Computed values

ordered K0.5Na0.5SbO3 [R-3]
functional: mBJ
theoretical difference between the lowest direct gap and the fundamental band gap in mBJ: 0.12 eV